{"formula": "Al3Cl4O4V", "sg": "Fmm2, #42", "xc": "MACE-MPA-0+D3(BJ) (machine-learned potential)", "lowest zone-centre optic mode frequency (negative when imaginary) [cm⁻¹]": 92.27}
{"formula": "BeCd4Se6Zn", "sg": "Cm, #8", "case": "using the BeZnCd4S6 cell parameters", "xc": "DFT (r2SCAN)", "lowest zone-centre optic mode frequency (negative when imaginary) [cm⁻¹]": 21.00, "average ε∞": 6.267, "isotropically averaged refractive index n(λ → ∞)": 2.503}
{"formula": "Ti2TaAl3", "sg": "Cmmm", "xc": "DFT (r2SCAN)", "lowest zone-centre optic mode frequency (negative when imaginary) [cm⁻¹]": 193.3}
{"formula": "CuLa2Pd", "sg": "P4/mmm, #123", "xc": "hybrid DFT (HSE06)", "lowest zone-centre optic mode frequency (negative when imaginary) [cm⁻¹]": 47.31}
{"formula": "K2Se3Sn", "sg": "P-1, #2", "case": "-1% (001) biaxial strain", "xc": "DFT (r2SCAN)", "lowest zone-centre optic mode frequency (negative when imaginary) [cm⁻¹]": 36.90, "average ε∞": 4.200, "isotropically averaged refractive index n(λ → ∞)": 2.050}
{"formula": "P2SSe2", "sg": "R-3m, #166", "xc": "DFT (LDA)", "lowest zone-centre optic mode frequency (negative when imaginary) [cm⁻¹]": 87.27}
{"formula": "AlAs2NSb2", "sg": "P3m1, #156", "xc": "hybrid DFT (HSE06)", "lowest zone-centre optic mode frequency (negative when imaginary) [cm⁻¹]": 17.24}
{"formula": "Cl6NiPd", "sg": "R-3, #148", "xc": "DFT (r2SCAN)", "remark": "not the ground state", "lowest zone-centre optic mode frequency (negative when imaginary) [cm⁻¹]": 102.5}
{"formula": "Pt7Sb", "sg": "Fm-3m, #225", "xc": "GFN1-xTB (tight binding)", "lowest zone-centre optic mode frequency (negative when imaginary) [cm⁻¹]": 61.49}
{"formula": "Ca2Cu4SeTe3", "sg": "Cm, #8", "xc": "DFT (r2SCAN)", "lowest zone-centre optic mode frequency (negative when imaginary) [cm⁻¹]": 37.54}
{"formula": "AlOSr3", "sg": "Pm-3m, #221", "xc": "vdW-DF-C09", "lowest zone-centre optic mode frequency (negative when imaginary) [cm⁻¹]": 84.30}
{"formula": "Bi3F4O4Sb", "sg": "Cm, #8", "xc": "HSE06+D3(BJ)", "lowest zone-centre optic mode frequency (negative when imaginary) [cm⁻¹]": 40.37}
{"formula": "Al4BiNP2", "sg": "Pmm2, #25", "xc": "N12", "remark": "doubtful: it relaxed to a cell whose proportions differ from the given one's by over 8%", "lowest zone-centre optic mode frequency (negative when imaginary) [cm⁻¹]": 31.61}
{"formula": "stannous chloride (SnCl2)", "sg": "C2/m, #12", "xc": "DFT (LDA)", "lowest zone-centre optic mode frequency (negative when imaginary) [cm⁻¹]": 40.09}
{"formula": "Br6ThZn", "sg": "C2/m, #12", "xc": "PET-MAD-S 1.6+D3(BJ) (machine-learned potential)", "lowest zone-centre optic mode frequency (negative when imaginary) [cm⁻¹]": 28.04}
{"formula": "N2RuTa", "sg": "P321, #150", "xc": "PET-OMAD-S (machine-learned potential)", "lowest zone-centre optic mode frequency (negative when imaginary) [cm⁻¹]": -101.3}
{"formula": "LaPd4Zn", "sg": "Cmmm, #65", "xc": "MACE-MPA-0 (machine-learned potential)", "lowest zone-centre optic mode frequency (negative when imaginary) [cm⁻¹]": 49.84}
{"formula": "CCr2P2", "sg": "C2/m, #12", "case": "using the V2CP2 cell parameters", "xc": "rVV10", "lowest zone-centre optic mode frequency (negative when imaginary) [cm⁻¹]": 98.23}
{"formula": "AlNbTiW", "sg": "P4mm, #99", "xc": "HISS+SOC", "lowest zone-centre optic mode frequency (negative when imaginary) [cm⁻¹]": 152.8}
{"formula": "MoCo2", "sg": "Immm", "case": "+2% biaxial strain in the (001) plane", "xc": "DFT (r2SCAN)", "lowest zone-centre optic mode frequency (negative when imaginary) [cm⁻¹]": 144.8}
{"formula": "WVS3Se", "sg": "P3m1", "case": "+1.5% biaxial strain in the (0001) plane, other dimensions held", "xc": "r²SCAN+D3(BJ)", "lowest zone-centre optic mode frequency (negative when imaginary) [cm⁻¹]": 29.03}
{"formula": "Hf2Pt9Ti", "sg": "P-3m1, #164", "xc": "DFT (PBEsol)", "lowest zone-centre optic mode frequency (negative when imaginary) [cm⁻¹]": 72.42}
{"formula": "Mg2Pb2S3Se", "sg": "R-3m, #166", "case": "using the Pb2Cd2S3Se cell parameters", "xc": "DFT (r2SCAN)", "lowest zone-centre optic mode frequency (negative when imaginary) [cm⁻¹]": 41.98}
{"formula": "VSi4C5", "sg": "P3m1", "xc": "DFT (PBEsol)", "lowest zone-centre optic mode frequency (negative when imaginary) [cm⁻¹]": 101.4}
{"formula": "rhombohedral graphite (C)", "sg": "R-3m", "case": "-1% uniaxial strain along [11-20]", "xc": "rVV10", "lowest zone-centre optic mode frequency (negative when imaginary) [cm⁻¹]": 859.6}
{"formula": "Cs3RbAg2P2", "sg": "Pm", "xc": "hybrid DFT (HSE06)", "lowest zone-centre optic mode frequency (negative when imaginary) [cm⁻¹]": 37.99}
{"formula": "AuNSr3", "sg": "Pm-3m, #221", "xc": "PET-OMAD-S (machine-learned potential)", "lowest zone-centre optic mode frequency (negative when imaginary) [cm⁻¹]": 38.51}
{"formula": "BeS2", "sg": "Pa-3, #205", "xc": "r²SCAN+D3(BJ)-ATM", "lowest zone-centre optic mode frequency (negative when imaginary) [cm⁻¹]": 192.8, "average ε∞": 8.116, "isotropically averaged refractive index n(λ → ∞)": 2.849, "optical anisotropy Δn (ne − no)": 0.000}
{"formula": "AlCuRu2", "sg": "I4/mmm, #139", "case": "using the Pt2CuAl cell parameters", "xc": "PET-OMat-S (machine-learned potential)", "lowest zone-centre optic mode frequency (negative when imaginary) [cm⁻¹]": 94.22}
{"formula": "orthorhombic cesium lead bromide", "case": "uniaxially strained by +1.2% along [100]", "xc": "DFT (PBEsol)", "lowest zone-centre optic mode frequency (negative when imaginary) [cm⁻¹]": 18.46, "average ε∞": 4.068, "isotropically averaged refractive index n(λ → ∞)": 2.017}
{"formula": "Mo4Nb3Ni", "sg": "P4/mmm, #123", "xc": "hybrid DFT (HSE06)", "lowest zone-centre optic mode frequency (negative when imaginary) [cm⁻¹]": 61.59}
{"formula": "LaEu3Fe4C4", "sg": "I4mm", "xc": "MACE-MPA-0 (machine-learned potential)", "remark": "doubtful: it relaxed to a cell whose proportions differ from the given one's by over 8%", "lowest zone-centre optic mode frequency (negative when imaginary) [cm⁻¹]": 55.65}